mBEEF gives Ba3Ag3Al2CdGe6 (F222) a density of states within about 0.4 eV of the Fermi energy of 0.257 states/eV per atom.

r²SCAN predicts that the (11-20) surface of beta-Nb2C (P-31m) (5.4 Å film) has an average nearest-neighbor distance ⟨dNN⟩ of 2.113 Å, a separation of the film's two opposite outermost atomic planes of 3.970 Å and a smallest interatomic separation of 2.056 Å.